formula & symmetry & case & functional & remark & formation energy from the elements [eV atom⁻¹] \\
\hline
VGaO₂ & R3̄m & - & RPA@r²SCAN & - & -1.84 \\
Sn₅Ge₂Si₃ & Imm2 & - & MACE-MPA-0 (machine-learned potential) & - & 0.10 \\
Li₂RuO₃ & C2/m & ordered, space group C2, 50% unlike pairs & r2SCAN meta-GGA & - & -1.74 \\
TaW2Mo13 & P4/mmm & - & PET-MAD-S 1.6 (machine-learned potential) & - & -0.03 \\
Ca₂MgSbBi & Cmc2₁ & - & DFT (PBEsol) & - & -0.83 \\
HgZnSeTe & P1 & P1 order with 58% unlike pairs & DFT (PBEsol) & - & -0.35 \\
NaZnAsO4 & I-4 & - & RPA@r²SCAN & doubtful: it includes the strain energy of another functional's geometry & -1.77 \\
TaPt₃ & Pm3̄m & - & WC & - & -0.54 \\
YCd₂Al₂ & I4/mmm & - & r2SCAN meta-GGA & - & -0.23 \\
VTiSe₃Te & Cm & - & SevenNet-l3i5 (machine-learned potential) & doubtful: it includes the strain energy of another functional's geometry & -0.80 \\
Cu2MnZrS4 & Fmm2 & - & mBEEF & doubtful: it includes the strain energy of another functional's geometry & -0.93 \\
CsTlHg₂Sb₂ & P3̄m1 & - & PBEsol+D3(BJ) & doubtful: it includes the strain energy of another functional's geometry & -0.14 \\